CoPdPt [P3m1]; PW91; calculated E_gap: 0.00 eV
LaPdFeGe₂ [F222]; PBEsol; calculated E_gap: 0.00 eV